{"compound": "TaRhAuZn", "space_group": "I4̄m2", "method": "BEEF-vdW", "E_form [eV per atom]": -0.2}
{"compound": "Ag5Cu2", "space_group": "I4/mmm", "method": "r2SCAN+SOC", "calculated bandgap [eV]": 0.0}
{"compound": "CaPb₂Te₃", "space_group": "P3̄m1", "system": "lattice fixed to that of SrPb₂Te₃", "method": "PBEsol", "bulk modulus B [GPa]": 35}
{"compound": "Mn₇Co", "space_group": "I4/mmm", "method": "SevenNet-0 (machine-learned potential)", "G_VRH [GPa]": 54.26, "VRH-averaged elastic modulus E [GPa]": 151.7, "elastic stiffness coefficient c11 [GPa]": 275.6, "elastic stiffness coefficient c12 [GPa]": 217.4, "elastic stiffness coefficient c13 [GPa]": 239.5, "elastic stiffness coefficient c33 [GPa]": 303.6}
{"compound": "NbNi2Cu3Al2", "space_group": "P3m1", "method": "SevenNet-0 (machine-learned potential)", "lowest ω_opt(Γ) (< 0 if imaginary) [1/cm]": 70.99}
{"compound": "Ta₅Al₃", "space_group": "I4/mcm", "method": "r²SCAN", "remark": "doubtful: the average over energy may be far from the value at the Fermi level itself, and can even change the other way", "D(E) averaged from about 0.4 eV below to about 0.4 eV above EF [states/eV per atom]": 0.615}
{"compound": "MgCdCu3Al", "space_group": "P63mc", "method": "WC", "D(E) averaged from about 0.4 eV below to about 0.4 eV above EF [states/eV per atom]": 0.196}
{"compound": "SbSe₂", "space_group": "C2/m", "system": "relaxed from C2", "method": "r2SCAN+D3(BJ)", "minimum distance from Sb to any other atom [Å]": 2.599}
{"compound": "C₁₂H₁₀Cl₂HgN₂O₄", "space_group": "P1̄", "system": "biaxial ε∥ = -3%, (001) plane", "method": "r2SCAN+D3(BJ)", "calculated lowest direct band-gap energy E_dir [eV]": 2.466}
{"compound": "SiS₂", "space_group": "Pa3̄", "method": "PET-MAD-S 1.6 (machine-learned potential)", "remark": "doubtful: it includes the strain energy of another functional's geometry", "structural energy difference relative to the P6322 form [meV atom⁻¹]": 268.2}
{"compound": "Ba₆ScPbO₂", "space_group": "P4/mmm", "system": "P4/mmm ordered phase, 67% dissimilar pairs", "method": "r²SCAN", "mean atomic volume [Å³ per atom]": 34}
{"compound": "NiNbGe₂", "space_group": "P4/nmm", "system": "FM", "method": "OFR2", "remark": "doubtful: it includes the strain energy of another functional's geometry", "E_form [eV per atom]": -0.4}
{"compound": "ScHfTaO₆", "space_group": "P3̄1c", "system": "-2.25% biaxial strain in (0001), no Poisson relaxation", "method": "HSE06+BSE", "binding energy of the first direct exciton [eV]": 0.568, "lowest bright exciton energy [eV]": 4.928, "refractive index at λ = 589 nm from the Bethe–Salpeter equation": 2.254}
{"compound": "RuCo4NiGa2", "space_group": "R-3m", "method": "OFR2", "calculated bandgap [eV]": 0.0}
{"compound": "Ce₂CuRuSi₂", "space_group": "P4̄m2", "method": "MACE-MPA-0 (machine-learned potential)", "remark": "without LO-TO splitting", "highest optical phonon frequency at Γ [1/cm]": 268}
{"compound": "Cr5Ir", "space_group": "P4/mmm", "method": "r²SCAN", "remark": "doubtful", "E_form [eV per atom]": 0.0}